Computed values

r²SCAN predicts that AcAlN2 in P2_1/c, #14 has a shear modulus of 43 GPa and a Young's modulus of 113 GPa. r2SCAN+rVV10 gives CsNaLiSb in P21/m a shear modulus of 9 GPa and a Young's modulus of 21 GPa.